Computed values

[PBEsol on rescaled r2SCAN geometries] Cu [Fm-3m], cleavage through a sheet of Cr on Cu sites in the (100) plane, 3.92 Cr per nm² or 1 per 4 primitive cells of the plane, neutral cell, cut between atomic planes 1.79 Å apart (remark: not checked against measurements): change in rigid work of separation per Cr atom relative to the pure crystal = 0.16 eV, σ_max of the rigid traction–separation curve (estimated at the r²SCAN peak position) = 25.1 GPa, relative change in peak traction compared with the pure crystal, estimated at the r2SCAN peak opening = 0.8 %